La3Pd4Ag2 (C2/m) by DFT (r2SCAN) → C_abs/V of a small sphere in water (400–700 nm) 17 μm²/μm³, C_abs/V of a small sphere in water (700–1350 nm) 6.7 μm²/μm³
MgNbCoIr (F-43m) by DFT (r2SCAN) → C_abs/V of a small sphere in water (400–700 nm) 7.5 μm²/μm³, C_abs/V of a small sphere in water (700–1350 nm) 3.9 μm²/μm³
NbW3S8 (Pmm2) by r²SCAN+rVV10 → C_abs/V of a small sphere in water (400–700 nm) 3.1 μm²/μm³, C_abs/V of a small sphere in water (700–1350 nm) 0.93 μm²/μm³
Y2IrAuGa4 (Amm2) by DFT (r2SCAN) → C_abs/V of a small sphere in water (400–700 nm) 14 μm²/μm³, C_abs/V of a small sphere in water (700–1350 nm) 5.5 μm²/μm³
Pd6Sn2Sb (P-62m) by DFT (r2SCAN) → C_abs/V of a small sphere in water (400–700 nm) 21 μm²/μm³, C_abs/V of a small sphere in water (700–1350 nm) 5.2 μm²/μm³
Sr2Ni2Rh (Immm) by DFT (r2SCAN) → C_abs/V of a small sphere in water (400–700 nm) 17 μm²/μm³, C_abs/V of a small sphere in water (700–1350 nm) 5.5 μm²/μm³
YMg5Ir2 (Immm) by DFT (r2SCAN) → C_abs/V of a small sphere in water (400–700 nm) 20 μm²/μm³, C_abs/V of a small sphere in water (700–1350 nm) 4.5 μm²/μm³
Au2GaSn (Pmmn) by DFT (r2SCAN) → C_abs/V of a small sphere in water (400–700 nm) 10 μm²/μm³, C_abs/V of a small sphere in water (700–1350 nm) 2.6 μm²/μm³
Rh3PtBi4 (P2/m) by DFT (r2SCAN) → C_abs/V of a small sphere in water (400–700 nm) 18 μm²/μm³, C_abs/V of a small sphere in water (700–1350 nm) 4.1 μm²/μm³
Sc2AlGe (P21/m) by DFT (r2SCAN) → C_abs/V of a small sphere in water (400–700 nm) 15 μm²/μm³, C_abs/V of a small sphere in water (700–1350 nm) 8.1 μm²/μm³
Cu2PdGa (P4/mmm) by DFT (r2SCAN) → C_abs/V of a small sphere in water (400–700 nm) 21 μm²/μm³, C_abs/V of a small sphere in water (700–1350 nm) 4.4 μm²/μm³
La2MgPt3Ge4 (P-4m2) by DFT (r2SCAN) → C_abs/V of a small sphere in water (400–700 nm) 17 μm²/μm³, C_abs/V of a small sphere in water (700–1350 nm) 8.3 μm²/μm³